Calculated properties

| compound | space group | case | functional | quadrupole coupling eQVzz/h of ⁶⁷Zn [MHz] | net spin on the atom (in its Voronoi cell) [electrons] |
|---|---|---|---|---|---|
| wurtzite ZnO | P63mc | Rh on Zn's site, charge +2, spin 1/2, about Cs symmetry, nucleus: Zn with 4 O at 1.94 to 2.06 Å, 3.42 Å from the atom with the most spin, mean of 2 alike | r²SCAN on HSE06 geometries | 21.7 | 0.006 |